Computed values

SnCa2S4 [Ama2], neutral interstitial sulfur (S_{i}), simulation box of 28 atoms / DFT-PBEsol / computed largest spacing between adjacent energy levels near the Fermi level 1.919 eV / computed occupied-unoccupied gap 1.919 eV; vs expt.: undoped SnCa2S4 (orthorhombic): band gap 2.32 eV
IrV7 [I4/mmm], neutral iridium vacancy defect (Va_{Ir}), simulation box of 32 atoms / DFT-r2SCAN / average outward movement of the atoms coordinating the defect site -0.072 angstrom / maximum atomic displacement in the host lattice 0.072 angstrom
ScZrRuCo [P4mm], (110) surface, 9.0 Å film / DFT-r2SCAN (remark: doubtful) / largest atomic spin magnetic moment 1.215 μ_B
thortveitite-type Ca2As2O7, tin on the arsenic site (Sn_{As}), 1 of 6 replaced / r²SCAN+D3(BJ) / net magnetic moment of the simulation cell (spin only) 1 μ_B / largest atomic spin magnetic moment 0.783 μ_B
(110) Mo3Ti4 surface [C2/m], 8.0 Å thick layer / DFT-PBEsol / surface formation energy 2.41 J m-2
Pt5RuTi2 [Pbam], neutral titanium-on-platinum antisite defect (Ti_{Pt}) (site 3 of 3), 32-atom host supercell, chemical potentials taken from the elemental phases / BEEF-vdW (remark: doubtful: it includes the strain energy of another functional's geometry) / ΔEf -0.31 eV
PtSnHfS6 [P312] / DFT-HSE06 (remark: doubtful: it includes the strain energy of another functional's geometry) / E_form -0.82 eV atom⁻¹
NbHf4N5 [I4/m] / DFT-r2SCAN / E_form -1.75 eV atom⁻¹
YCa3 [P4/nmm], neutral calcium vacancy defect (Vac_{Ca}) (site 2 of 3), simulation box of 32 atoms / DFT-r2SCAN / electronic DOS in a window of about ±0.4 eV centered on the Fermi energy 1.209 states/eV per atom
β-HgS [F-43m], chlorine on the sulfur site (Cl_{S}), 1 of 16 replaced / DFT-r2SCAN (remark: doubtful) / ΔE_sub -0.42 eV
PdRh2Ti [P4/mmm], neutral titanium-on-palladium antisite defect (Ti_{Pd}), simulation box of 32 atoms / rev-vdW-DF2 / electronic DOS in a window of about ±0.4 eV centered on the Fermi energy 0.797 states/eV per atom
GaTa2C MAX phase [P63/mmc], zirconium on the tantalum site (Zr_{Ta}), 1 of 16 replaced / DFT-r2SCAN / unit-cell parameter a 3.117 angstrom / length of lattice vector c 13.60 angstrom / average bond length at the dopant site (3 nearest neighbors) 2.265 angstrom / relative change in volume per atom 0.981 %